Calculated properties

When the Mössbauer hyperfine parameters of 151Eu in EuZn<sub>2</sub> in Imma is calculated with r²SCAN, the isomeric shift of Eu referred to EuF<sub>3</sub> is -6.9 mm/s, the Mössbauer quadrupole coupling of europium is 7.29 mm/s, the europium electric field gradient (V<sub>zz</sub>) is 5.80 ×10²¹ V/m² and the (V<sub>xx</sub> − V<sub>yy</sub>)/V<sub>zz</sub> at the Eu site is 0.21.

We ran r2SCAN+rVV10 on the Mössbauer hyperfine parameters of 151Eu in RbEuHgSe<sub>3</sub> in Cmcm and found that its isomeric shift of Eu referred to EuF<sub>3</sub> is -4.3 mm/s.